Calculated properties

Q: What does TASK on r²SCAN geometries give for R-3c α-Ga2O3 with 1.56% Mo_Ga (Mo concentration 6.5×10²⁰ cm⁻³) (periodic dopants in the neutral charge state, lattice vectors of the r2SCAN-relaxed undoped host, spin-orbit effects omitted) (remark: not checked against measurements; other states lie between the host-like edges)?
A: The calculated E_LUMO − E_HOMO of the doped cell over the sampled k-points is 1.617 eV.

Task: estimate the HSE06 on r²SCAN geometries result for F-43m 3C-SiC with Zn impurities filling 3.12% of the C sites (N_Zn = 1.5×10²¹ cm⁻³) (periodic dopants in the neutral charge state, lattice vectors of the r2SCAN-relaxed undoped host, spin-orbit effects omitted) (remark: not checked against measurements; a negative gap means that bands overlap).
Answer: calculated E_LUMO − E_HOMO of the doped cell over the sampled k-points -0.029 eV